Computed values

MgGeV2O8 (No. 81) | HSE06 | magnetic moment per atom: 0.00 μB/atom
NaHfTaV2Ge2O (P4/nmm) | a learned potential, on a structure that the potential relaxed and DFT didn't | equilibrium volume V_0 from ML force field relaxation only (no DFT relaxation): 15.61 Å³ per atom | formation energy from a machine-learning potential on its own relaxed structure without DFT relaxation: -0.979 eV atom⁻¹ | ΔE_MLIP vs. competing phases (MLIP-relaxed, not DFT-relaxed): 140 meV atom⁻¹
Pb2InTe2I (No. 71) | r2SCAN+rVV10 | formation enthalpy: -0.47 eV atom⁻¹
MoSn15Ge8Si7Sb (P1) | r2SCAN | theoretical band-gap energy: 0.00 eV